First-principles data

Compound	Space group	Case	Theory	Substitution energy [eV]
orthorhombic platinum silicide	-	Sc-for-Pt substitution, 1-in-16 replacement	PET-MAD-S 1.6 (machine-learned potential)	0.8
AlPtMnTi	No. 216	vanadium-for-Ti substitution, 1-in-8 replacement	PBEsol	1.1